Computed values

fcc-Rh(110) with post-deposition-annealed O, 16.3 atoms/nm² placed at random, mean of 2 samples, 123 Å² surface cell by r2SCAN → mean Rh-O bond length between added atoms and substrate 2.01 angstrom
Pnma Rh2Si(010) with 12.4 O atoms per nm², deposited at random and annealed, mean of 2 samples, 80 Å² surface cell by r2SCAN (remark: some of the deposited atoms didn't stay) → mean Rh-O bond length between added atoms and substrate 2.08 angstrom, mean Si-O bond length between added atoms and substrate 1.66 angstrom
fcc Rh(100) substrate with a thin melt-and-quench Rh<sub>2</sub>O<sub>3</sub> coating, layer of 43 atoms per nm², mean of 2 samples, 116 Å² surface cell by r2SCAN (remark: a learned potential made the layer) → mean Rh-O bond length between added atoms and substrate 2.04 angstrom, avg. Rh-Rh bond length (added atom to substrate) 3.00 angstrom